Formula & Symmetry & Theory & Average electron effective mass [m_0] \\
\hline
γ-calcium sulfate & P6$_2$22, no. 180 & r²SCAN & 0.66 \\
CaSbO2Cl & Cmcm & r²SCAN & 0.82 \\
C$_{18}$H$_{20}$O$_2$ & P$\bar{1}$, no. 2 & r²SCAN+rVV10 & 7.10 \\
Ge2As2O7 & P-1 & r²SCAN & 1.60 \\
CuGaBr$_4$ & P$\bar{4}$2c, no. 112 & r²SCAN+rVV10 & 0.43 \\
K$_3$NaVCl$_6$ & R$\bar{3}$c, no. 167 & r²SCAN+U+rVV10 & 16.00 \\
Fr$_2$PdH$_4$ & P4$_2$/mnm, no. 136 & r²SCAN+rVV10 & 1.30 \\
PbAcCuS3 & P21/m & r²SCAN+rVV10 & 0.95 \\